- second transition state in the aqueous oxidation of the Si-Si bond of SiF2-Si on an edge of a ten-atom cage cut from silicon and capped with H, as on a (100) face (a cluster model of silicon) by peracetic acid with HF, 3 further explicit waters, etchant at 1 mol/L, its parts already together, multistep oxidation; at this point: Si-O forms, Si-Si breaks, O-O breaks and 2 H transfers: ωB97M-V/SMD//B3LYP-D4 Si-Si Wiberg bond order (bond to the leaving group) 0.73, intrinsic atomic orbital charge on the central Si 1.26 e, intrinsic atomic orbital charge on the leaving Si 0.01 e
- second transition state in the aqueous cleavage of the Si-Si bond of SiH(SiH3)(OH)-SiH3 (a cluster model of silicon) by water (helped by NH3), 3 further explicit waters, etchant at 1 mol/L, associative path; at this point: Si-Si breaks: ωB97M-V/SMD//B3LYP-D4 Si-Si Wiberg bond order (bond to the leaving group) 0.28, intrinsic atomic orbital charge on the central Si 1.11 e, intrinsic atomic orbital charge on the leaving Si -0.20 e
- second transition state in the aqueous oxidation of the Si-Si bond of SiF3-SiF3 (a cluster model of silicon) by HO2⁻, 3 further explicit waters, etchant at 1 mol/L, multistep oxidation; at this point: Si-O forms: ωB97M-V/SMD//B3LYP-D4 Si-Si Wiberg bond order (bond to the leaving group) 0.80, intrinsic atomic orbital charge on the central Si 1.60 e, intrinsic atomic orbital charge on the leaving Si 1.52 e, Si-O Wiberg bond order (forming bond) 0.08
- second intermediate in the aqueous cleavage of the Si-Si bond of SiF3-SiH2PH2 (a cluster model of phosphorus-doped silicon) by HF2⁻, 3 further explicit waters, etchant at 1 mol/L, associative path; at this point: adduct: ωB97M-V/SMD//B3LYP-D4 Si-Si Wiberg bond order (bond to the leaving group) 0.78, intrinsic atomic orbital charge on the central Si 1.73 e, intrinsic atomic orbital charge on the leaving Si 0.20 e
- the intermediate in the aqueous oxidation of the Si-Si bond of SiF3-SiH3 (a cluster model of silicon) by H2O2 with HCl, 3 further explicit waters, etchant at 1 mol/L, its parts already together, multistep oxidation; at this point: adduct: ωB97M-V/SMD//B3LYP-D4 Si-Si Wiberg bond order (bond to the leaving group) 0.88, intrinsic atomic orbital charge on the central Si 1.64 e, intrinsic atomic orbital charge on the leaving Si 0.29 e, Si-O Wiberg bond order (new bond) 0.49
- first intermediate formed when OH⁻ cleaves the Si-Si bond of SiH2(SiH3)-SiH3 (a cluster model of silicon) in aqueous solution, 2 further explicit waters, etchant at 1 mol/L, associative path; at this point: adduct: ωB97M-V/SMD//B3LYP-D4 Si-Si Wiberg bond order (bond to the leaving group) 0.96, intrinsic atomic orbital charge on the central Si 0.41 e, intrinsic atomic orbital charge on the leaving Si 0.33 e, Si-O Wiberg bond order (new bond) 0.36
- intermediate in the aqueous cleavage of the Si-Si bond of Si(OH)3-SiH2BH3⁻ (a cluster model of boron-doped silicon) by HF2⁻, 3 further explicit waters, etchant at 1 mol/L, associative path; at this point: adduct: ωB97M-V/SMD//B3LYP-D4 (remark: continuum solvation is poor at so high a charge) Si-Si Wiberg bond order (bond to the leaving group) 0.89, intrinsic atomic orbital charge on the central Si 1.50 e, intrinsic atomic orbital charge on the leaving Si 0.22 e, Si-F Wiberg bond order (new bond) 0.41
- first transition state in the aqueous oxidation of the Si-Si bond of SiF-Si at a corner of a ten-atom cage cut from silicon and capped with H, as on a (111) face (a cluster model of silicon) by H2O2 with F⁻, 3 further explicit waters, etchant at 1 mol/L, its parts already together, multistep oxidation; at this point: Si-O forms and 2 H transfers: ωB97M-V/SMD//B3LYP-D4 Si-Si Wiberg bond order (bond to the leaving group) 0.93, intrinsic atomic orbital charge on the central Si 0.71 e, intrinsic atomic orbital charge on the leaving Si 0.19 e, Si-O Wiberg bond order (forming bond) 0.25
- first intermediate formed when HF2⁻ cleaves the Si-Si bond of Si(OH)3-Si(SiH3)3 (a cluster model of silicon) in aqueous solution, 3 further explicit waters, etchant at 1 mol/L, associative path; at this point: adduct: ωB97M-V/SMD//B3LYP-D4 Si-Si Wiberg bond order (bond to the leaving group) 0.83, intrinsic atomic orbital charge on the central Si 1.60 e, intrinsic atomic orbital charge on the leaving Si -0.28 e, Si-F Wiberg bond order (new bond) 0.45
- solvated intermediate in oxidation of the Si-Si bond of cluster SiH2(SiH3)-SiH3 (Si model) by HO2⁻ in aqueous solution, 4 further explicit waters, etchant at 1 mol/L, multistep oxidation; at this point: with the bond whole: ωB97M-V/SMD//B3LYP-D4 Si-Si Wiberg bond order (bond to the leaving group) 0.92, intrinsic atomic orbital charge on the central Si 0.14 e, intrinsic atomic orbital charge on the leaving Si 0.53 e
- intermediate in the aqueous oxidation of the Si-Si bond of SiH(SiH3)F-SiH3 (a cluster model of silicon) by H2O2 with F⁻, 3 further explicit waters, etchant at 1 mol/L, its parts already together, multistep oxidation; at this point: adduct: ωB97M-V/SMD//B3LYP-D4 Si-Si Wiberg bond order (bond to the leaving group) 0.94, intrinsic atomic orbital charge on the central Si 0.75 e, intrinsic atomic orbital charge on the leaving Si 0.33 e, Si-O Wiberg bond order (new bond) 0.37
- intermediate in the aqueous cleavage of the Si-Si bond of SiF3-Si(SiH3)(GeH3)2 (a cluster model of SiGe) by water, 3 further explicit waters, in pure water, associative path; at this point: adduct: ωB97M-V/SMD//B3LYP-D4 Si-Si Wiberg bond order (bond to the leaving group) 0.85, intrinsic atomic orbital charge on the central Si 1.69 e, intrinsic atomic orbital charge on the leaving Si -0.19 e, Si-O Wiberg bond order (new bond) 0.66